Simulation summary

Formula & Space group & System & Method & Remark & Result \\
\hline
SiO2 on Si0.75Ge0.25(001) strained to Si & - & O atom (bonded to 2 Si at 1.65 to 1.66 Å with an angle of 149°; 4.1 Å from the defect's centre; 0.2 Å into the Si0.75Ge0.25 from the interface) at interstitial H (charge -1; 0.5 Å into the Si0.75Ge0.25 from the interface) in a stack & PBEsol ΔSCF on HSE06 geometries & atoms' shifts narrowly missed their lab check; one small model of the interface; the alloy is an ordered stand-in; includes this model's interface dipole & core-level O 1s binding-energy shift (relative to the mean line inside the amorphous SiO2 without the defect) -1.48 eV; initial-state part of the O 1s shift (relative to the mean line inside the amorphous SiO2 without the defect) -0.08 eV; final-state (screening) part of the O 1s shift (relative to the mean line inside the amorphous SiO2 without the defect) -1.40 eV \\
excess Ga atom dissolved in porous OSG (SiCOH) at two methyl groups per three Si & - & EF at midgap & r²SCAN+rVV10 on r²SCAN geometries & not checked against measurements; the glass is a bond-switching model & most stable charge state 1 e \\
As dangling bond with one As, one Ga and one In back-bond near the Al2O3/As-terminated In0.5Ga0.5As(001) interface & - & 1.4 Å into the In0.5Ga0.5As from interface 2, the lower As-terminated (001) face of In0.5Ga0.5As against Al2O3, total charge 0, reaction: among the atoms of As• + HF, a step that breaks As-H and forms As-H & DFT-r2SCAN & one path at one site in one model; a more direct path may be much lower; more than one step, with one saddle converged; the products have a lower arrangement; not checked against measurements & reverse barrier 2.08 eV \\
amorphous In-Ga-Zn-O (In:Ga:Zn = 4:1:1) & - & O atom (bonded to 1 In and 3 Zn; 2.80 Å from the defect) at interstitial H (charge -1; as H on metal; nearest metals Zn at 1.7 Å, In at 2.3 Å, In at 2.4 Å, In at 2.5 Å and In at 3.0 Å) & DFT-r2SCAN & not checked against measurements; a learned potential made the glass; usually not the lowest form at this charge; includes a lasting rearrangement of the glass; without the cell's charged background, about 0.2 eV higher per unit of positive charge; with the core hole its sign may differ & initial-state O 1s binding-energy shift (relative to its element's mean in the defect-free film) -0.20 eV; initial-state O 1s binding-energy shift (relative to the same atom without the defect) -0.05 eV \\
molybdenum (Mo) & Im-3m, No. 229 & exchange of a solute Ta atom with a neighboring Mo vacancy, d = 2.73 Å, Δ(x, y, z) = (0.5, 0.5, 0.5) in fractional coordinates & PBEsol + a wind-force scattering model & the same calculation in r2SCAN missed its lab check; its sign is often wrong in transition metals & electron-wind coefficient K, the wind's effective charge times the resistivity (negative if pushed along the electron flow) (current along the jump) 83 μΩ cm \\
a-Si3N4 with 4.3 NH2/nm² and 4.3 NH/nm² & - & C atom (in C6H10; bonded to 2 H and 2 C; one of 2 alike) of reacted 3-hexyne (inserted into a surface Si-N bond), adsorbate coverage of 0.86 per nm² & PBEsol ΔSCF on r²SCAN+rVV10 geometries & not checked against measurements; one small patch, and a learned potential made the glass; the surface is metastable, as it has a lower form; other products may be lower & core-level C 1s binding-energy shift (relative to C bonded to 2 H and 2 C in gaseous hexyne) -2.23 eV \\
pristine TiN(100) & - & reaction RuCp2 → C10H9Ru* + H* (by C-H scission, on the surface's metal atoms; RuCp2 = bis(cyclopentadienyl)ruthenium) at a full inhibitor layer of butylphosphonic acid (bound by BuPO3H2 → PC4H10O3* + ½ H2; 5.6 per nm²), 1.78 nm² supercell, gas pressure 10 Pa & transition-state theory on rev-vdW-DF2//r²SCAN+rVV10 & not checked against measurements; a surface atom is drawn up, over an unknown barrier; from a constrained structure, not a true saddle; its electronic state is in doubt; with estimated vibrations & log10 of the rate constant of the reaction from the adsorbed state in s⁻¹ (250 °C) -92.6 \\
polar orthorhombic Hf0.5Zr0.5O2 (space group Pca2_1) with 12.5% of the cations replaced by Ga and 12.5% by Ta & - & mechanically free, single SQS configuration Hf12Zr12Ga4Ta4O64, uniform polarization flip, spacer layers turn polar and polar layers turn into spacers & HSE06 on r²SCAN+rVV10 geometries & another path to the same state is lower & calculated band gap (at the transition state) 5.48 eV \\